Simulation summary

formula; case; method; remark; net s spin on the atom (in its PAW sphere) [electrons]; net p spin on the atom (in its PAW sphere) [electrons]; net d spin on the atom (in its PAW sphere) [electrons]
amorphous InGaZnO₄ (a-InGaZnO₄); "Ga atom (neighbours O at 1.80, 1.87, 1.87 and 1.90 Å; nearest metal In at 3.03 Å; 4.41 Å from the defect) at an O vacancy (charge +1; the missing O was bonded to 2 Ga and 1 Zn; nearest metals Ga at 1.1 Å, Zn at 2.1 Å, Ga at 2.8 Å, Ga at 3.0 Å and Ga at 3.2 Å)"; r²SCAN; "a learned potential made the glass; this form is never the stable one in HSE06"; 0.003; 0.003; 0.001